Simulation summary

Q: What does DFT-HSE06 give for the (010) surface plane of Ba3Pd2Cu2 [C2/m] (4.4 Å slab)?
A: The computed band gap is 0.00 eV.